First-principles data

Crystal, Space group, Case, Theory, Remark, Surface energy [J/m2]
Sr4Nb5O15, No. 12, (1 0 0) surface plane, DFT-r2SCAN, -, 1.43
TiV2O4, No. 74, (1 2 0) surface plane, r2SCAN+U, -, 1.40
B5O3N3, No. 9, (1 1 -1) surface plane, DFT-r2SCAN, -, 0.76
CuGaAs2Se2, No. 8, (0 1 0) surface plane, DFT-r2SCAN, -, 0.54
HgMnTe, No. 129, (0 0 1) surface plane, DFT-r2SCAN, -, 0.07
Hg2TeI2, I-42d, (312) surface, r2SCAN+rVV10, -, 0.11
rock salt silver(I) iodide, -, (2 2 1) surface plane, DFT-r2SCAN, perhaps lowered by a distortion, 0.09
Co4Ni, No. 11, (1 1 -3) surface plane, DFT-r2SCAN, -, 2.53
NaFe4N4, I4/m, (310) surface, DFT-r2SCAN, -, 1.25
Zr2Nb6Fe11, P-6m2, (10-11) surface, DFT-r2SCAN, -, 2.52
cadmium polonide, No. 136, (3 0 1) surface plane, DFT-r2SCAN, -, 0.16
rubidium auride, No. 221, (3 2 1) surface plane, DFT-r2SCAN, -, 0.21
AlB2-type zirconium boride, -, (11-22) surface plane, DFT-r2SCAN, -, 3.07
Rh2O3(II)-type gallia, -, (2 1 1) surface plane, DFT-r2SCAN, -, 1.34
Bi2Mg9Te6, No. 5, (1 1 -1) surface plane, r2SCAN+rVV10, -, 0.39
Bi2UO6, Immm, (011) surface, DFT-r2SCAN, -, 0.27
W2Re10C7, R-3m, (01-18) surface, DFT-r2SCAN, -, 3.80
Ba2Sb2Te3, No. 166, (11-26) surface plane, r2SCAN+rVV10, perhaps lowered by a distortion, 0.46
germanium(IV) sulfide, No. 137, (0 0 1) surface plane, DFT-r2SCAN, -, 0.04
MnAl2, No. 15, (1 0 0) surface plane, DFT-r2SCAN, -, 1.34
SrSnSe2, No. 123, (2 1 0) surface plane, r2SCAN+rVV10, -, 0.49
TaPtCu, Pnma, (210) surface, DFT-r2SCAN, -, 1.95
Sc6Mn3Ni7Ga2, No. 12, (0 0 1) surface plane, DFT-r2SCAN, -, 1.85
iron ditelluride, No. 12, (6 0 -1) surface plane, r2SCAN+rVV10, -, 0.37